Q: What does r2SCAN+U+rVV10 give for CuGa₂O₄ in P2₁/m?
A: The bulk modulus is 180 GPa.

Q: What does r2SCAN give for Pb₂TiOF₆ in C2/m?
A: The bulk modulus is 41 GPa.

Task: estimate the r2SCAN result for ordered In₀.₇₅Al₀.₂₅P in P-43m.
Answer: bulk modulus 74 GPa

Task: estimate the r2SCAN result for Sc₁₇RuMo₂SbO₃₆ in P1.
Answer: bulk modulus 183 GPa

Task: estimate the PBEsol result for BaPd4Ge12 in Im-3.
Answer: bulk modulus 99 GPa

Task: estimate the PBEsol result for CaRh₃Zn₂ in P6/mmm.
Answer: bulk modulus 139 GPa

Task: estimate the r2SCAN+rVV10 result for NaMo3Te3 in P63/m.
Answer: bulk modulus 41 GPa

Task: estimate the r2SCAN result for BaPtSn2 in Cmcm.
Answer: bulk modulus 59 GPa

Task: estimate the r2SCAN result for Ta14HgGa3SnC10 in P3m1.
Answer: bulk modulus 222 GPa

Task: estimate the r2SCAN result for YUO₄ in I4₁/amd.
Answer: bulk modulus 207 GPa

Task: estimate the r2SCAN result for AlCr₂VO₆ in R3.
Answer: bulk modulus 238 GPa

Task: estimate the r2SCAN result for Y₃Ge₂Si in Cmcm.
Answer: bulk modulus 88 GPa

Task: estimate the r2SCAN result for AgTi3Se6 in P-31m.
Answer: bulk modulus 44 GPa

Q: What does r2SCAN give for MgGeS2 in R-3m?
A: The bulk modulus is 74 GPa.

Q: What does r2SCAN give for PbGaF₇ in P2₁?
A: The bulk modulus is 34 GPa.

Q: What does r2SCAN give for TiAuGa₂ in P4/mmm?
A: The bulk modulus is 131 GPa.